{"compound": "sublimation 1/4 Zn4(dmae)4(Et)4(s) → ZnC6H15NO(g)", "system": "molecular solid, space group P21/c, 4 f.u. per primitive cell, ordered approximation to the disordered crystal", "method": "rev-vdW-DF2", "remark": "this method missed its lab check on differences between like compounds; this functional's sublimation energies depend on the pseudopotentials", "static sublimation energy (no vibrations) [kJ/mol]": 128.3, "sublimation enthalpy at 298 K (estimated as the static energy minus 2RT) [kJ/mol]": 123.4}
{"compound": "ordered In0.125Al0.875N", "space_group": "Cm", "system": "As_{i}, ordered alloy, Δμ_As = -0.78 eV relative to the elemental phase", "method": "r2SCAN with HSE06 band edges", "remark": "a lower state may be missing; not checked against measurements", "formation energy with Fermi level at valence band top (charge +1) [eV]": 5.96, "formation energy with Fermi level at valence band top (charge 0) [eV]": 8.23, "formation energy with Fermi level in mid gap [eV]": 8.22}
{"compound": "gas-phase reaction Mo(acac)3 → Mo(acac)2 + acac", "system": "acac: acetylacetonato", "method": "ωB97M-V//PBE0-D3(BJ)", "remark": "not checked against measurements", "bond dissociation enthalpy at 298 K [kJ/mol]": 398.3, "Gibbs energy of reaction at 298 K and 1 bar [kJ/mol]": 332, "Gibbs energy of reaction at 500 K and 1 bar [kJ/mol]": 285, "Gibbs energy of reaction at 700 K and 1 bar [kJ/mol]": 239}
{"compound": "Cu", "space_group": "Fm-3m", "system": "sodium impurity atoms dissolved", "method": "PBEsol on r2SCAN geometries", "remark": "the same calculation in r2SCAN missed its lab check on differences between solutes", "equilibrium activation energy of diffusion by vacancies, from its most stable site [eV]": 1.72}
{"compound": "low-density non-crystalline InGaZnO4 (mass density 5.24 g/cm³)", "system": "In atom (bonded to 6 O at 2.07 to 2.24 Å), pristine, quenched model 1", "method": "LAK on r2SCAN geometries", "remark": "such values missed their lab check, which had only other elements; a learned potential made the glass", "quadrupole coupling C_Q of ¹¹⁵In [MHz]": 183}
{"compound": "SiHOCH(CH3)2(ads) → SiOCH(CH3)2(ads) + H(ads) on Si-terminated C54-phase TiSi2(111)", "method": "optB88-vdW//rev-vdW-DF2", "remark": "not checked against measurements", "reaction energy (each species adsorbed separately) [eV]": 0.21}
{"compound": "4H-SiC", "system": "Si_{C}–Mg_{Si}, 4H polytype, charge state 0, C_3v symmetry", "method": "RPBE at r2SCAN's lattice", "mean distance from Mg to 3 C neighbours (for the defect's Mg) [Å]": 2.022}
{"compound": "gas-phase dissociation ZrCl3(SMe)⁺ → ZrCl3 + SMe⁺", "method": "ωB97M-V//ωB97X-D3(BJ)", "remark": "not checked against measurements", "dissociation energy at 0 K [eV]": 3.50}